[r²SCAN] cubic boron nitride (F-43m, no. 216), native N interstitial, μ_tot(q = 0) = 1 μB, μ_tot(q = -1) = 0 μB (remark: this method missed its lab check): (1−/0) CTL above the VBM = 2.79 eV, (1−/0) CTL below the CBM = 2.20 eV
[rev-vdW-DF2] Q³ α-cristobalite SiO2(101) surface (4.9 SiOH nm⁻²), band of the O-H stretch of weakly hydrogen-bonded OH bonded to Si (the lower in wavenumber of 2 such; one mode per cell) at the reacting site before the step Hf-O-H* + TiCl4 → Hf-O-TiCl3* + HCl (earlier: HfCl4 binds at O-H and loses Cl as HCl, then H2O replaces the grafted group's Cl with OH, releasing HCl (three times)), supercell cross-section 1.6 nm² (remark: such values missed their lab check in r2SCAN+rVV10): vibrational frequency in the harmonic approximation = 3530 1/cm
[r²SCAN] amorphous In-Ga oxide (In:Ga = 1:2), Ga atom (with a share of the trapped electrons; neighbours O at 1.84, 1.90 and 1.93 Å; nearest metal Ga at 2.64 Å; 1.62 Å from the defect) at an O vacancy (charge 0; the missing O was bonded to 1 In and 3 Ga; nearest metals Ga at 1.6 Å, Ga at 1.7 Å, Ga at 2.3 Å, In at 2.7 Å and Ga at 3.2 Å) (remark: a learned potential made the glass): gain ΔNs in sphere-integrated s-state occupation, referenced to the same atom in the defect-free system = 0.07
[PBE0-D3(BJ)//ωB97X-D3(BJ)] gas-phase dissociative electron attachment e⁻ + YCl2(NMe2) → YCl(NMe2)⁻ + Cl (remark: not checked against measurements): minimum energy thermochemically required for the reaction at 0 K = 4.41 eV
[PBEsol on rescaled r2SCAN geometries] an extra O atom in amorphous W4N, in one cell, at the highest saddle of the easiest endless path, with nearby atoms W 1.91, W 1.99, W 2.04 Å away, without zero-point energy (remark: not checked against measurements; a most stable site has a host atom moved to another place, and a lower one may have been missed; for H in metallic glasses such barriers are mostly above the measured ones; a learned potential made the glass): activation energy for diffusion Qd = 2.36 eV
[r²SCAN] m-hafnium dioxide, Al substitutional on Hf adjacent to a Ba substitutional on Hf, net charge -3 e (remark: such values missed their lab check): O 1s binding energy shift relative to defect-free bulk in the initial-state approximation (single atom 1.1 Å from the defect centre) = -1.73 eV, O 1s binding energy shift relative to defect-free bulk in the initial-state approximation (single atom 2.0 Å from the defect centre) = -0.57 eV, O 1s binding energy shift relative to defect-free bulk in the initial-state approximation (single atom 2.2 Å from the defect centre) = -0.64 eV, O 1s binding energy shift relative to defect-free bulk in the initial-state approximation (single atom 2.8 Å from the defect centre) = -0.92 eV, O 1s binding energy shift relative to defect-free bulk in the initial-state approximation (single atom 3.1 Å from the defect centre) = -0.90 eV, O 1s binding energy shift relative to defect-free bulk in the initial-state approximation (single atom 3.3 Å from the defect centre) = -0.80 eV
[RPBE//rev-vdW-DF2] WO2Cl2 adsorbed on Si-terminated tetragonal WSi2(112) precovered with 4.0 N(CH3)2 per nm², 1.24 nm² cell (remark: the same calculation in rev-vdW-DF2 missed its lab check on clean surfaces; the surface itself rearranges; the layer rearranges into a higher form than its reference, and a lower one may exist): adsorption energy ΔE_ads (exothermic negative) = 1.39 eV
[r²SCAN] amorphous ternary oxide containing gallium and zinc in a mole ratio of 5 to 1, Ga atom (neighbours O at 1.83, 1.84, 1.84 and 1.92 Å; nearest metal Ga at 2.81 Å; 3.63 Å from the defect) at interstitial H (charge +1; as a hydroxyl; nearest metals Ga at 2.3 Å, Ga at 2.4 Å, Ga at 2.7 Å, Ga at 2.9 Å and Ga at 3.0 Å) (remark: not checked against measurements; a learned potential made the glass; without the cell's charged background, about 0.2 eV higher per unit of positive charge; with the core hole its sign may differ): Ga 1s XPS binding energy shift (initial-state approximation) referenced to the mean of all Ga sites in the defect-free film = -0.22 eV, initial-state ΔBE(Ga 1s) vs. the same atom without the defect = -0.47 eV
[r2SCAN-D4/SMD//B3LYP-D4] Si–C bond-breaking reaction of SiF3-CH2SiH3 (a cluster modeling SiC or SiCO) with NH2O⁻ in water, 3 additional explicit H₂O, etchant at 1 mol L⁻¹, associative reaction path (remark: this method missed its lab check): TS4 Gibbs energy ΔG referenced to the separate reactants at 25 °C (transfer of hydrogen) = 61.4 kJ mol⁻¹, Gibbs free energy change from the separated reactants to the fourth intermediate (an adduct) at 25 °C = -26.0 kJ mol⁻¹, Gibbs energy of the fifth transition state relative to the separated reactants (Si-C breaks and H transfer, 25 °C) = 34.9 kJ/mol, ΔG of the product complex vs. separated reactants (25 °C) = -135.7 kJ mol⁻¹
[DD-RSH-CAM] monoclinic arsenic(III) selenide, Ag interstitial (remark: a lower state may be missing; this method missed its lab check): highest stable charge state = 1 e, lowest stable charge state = -1 e
[TASK on r2SCAN geometries] orthorhombic MgZnO2 (Pmc2₁) doped with Al at 3.12% of the Zn sites, i.e. 6.6×10²⁰ Al per cm³, neutral dopants arranged periodically in an ordered alloy, fixed undoped r2SCAN cell, without spin-orbit interaction (remark: not checked against measurements): Ev(doped) − Ev(undoped) for the lowest sublevel of the split edge = -0.064 eV, spectral weight of the lowest sublevel of the split valence band edge = 30 %, energy shift upon doping of the second-lowest component of the split valence band maximum = 0.043 eV, spectral weight of the second-lowest VBM-derived level = 58 %
[RPBE//rev-vdW-DF2] reaction HCOOH* → HCO* + OH* on Rh(111) precovered with 1.9 (MeCp) per nm², cell cross-section 1.57 nm^2 (remark: the reactant is unbound in this method, so this means little): activation energy from the adsorbed reactant = 0.57 eV
[harmonic transition-state theory on rev-vdW-DF2] the reaction CH3CH(CH3)OH* → CH3C(CH3)OH* + H* on Ru(0001) precovered with 9.8 O per nm², 1.02 nm² cell (remark: this method missed its lab check on clean surfaces' barriers; the barrier may be too high, as the path starts above the reactants' lowest state; the barrier may be too low, as DFT didn't follow the whole path; may be too fast, as any rise to the separated fragments isn't counted): log10(kf/s⁻¹) at 200 °C = -2.2, log10(kf/s⁻¹) at 300 °C = 0.5, log10(kf/s⁻¹) at 400 °C = 2.4, log10 γ (reaction probability per gas-phase collision with the surface, no blocking by the layer, 300 °C) = -5.8
[r2SCAN+rVV10] monoclinic (P21/c) Hf0.5Zr0.5O2 with Ga on 3.12% of the cation sites and P on 3.12% of the cation sites, stress-free, one quasi-random Hf15Zr15GaPO64 cell: one third of the trace of the static dielectric tensor at fixed strain = 18.5, smallest principal component of the clamped static dielectric tensor = 15.5, intermediate principal clamped static permittivity ε^S = 18.9, largest eigenvalue of the static dielectric tensor at fixed strain = 20.9
[PBEsol] tetragonal tantalum trialuminide (I4/mmm, no. 139), D0₂₂, relaxed at constant pressure 8 GPa: unit-cell edge length a = 3.766 Å, unit-cell edge length c = 8.352 Å
[HSEsol] wurtzite aluminum nitride (P63mc, no. 186), Sc substitutional on Al adjacent to an Y substitutional on Al, lowest-energy configuration for each charge state (remark: not checked against measurements): relaxation volume in charge state 0 = 18.6 Å³, biaxial strain coefficient of the formation energy, (001) plane, tensile strain positive, charge state q = 0 = -491 meV/%, strain derivative of the defect formation energy for uniaxial stress along [100] (tensile strain positive), charge state 0, minimum over defect orientations = -177 meV/%, dE_f/dε for uniaxial stress ∥ [100] (ε > 0 in tension, q = 0, max. over orientations) = -171 meV/%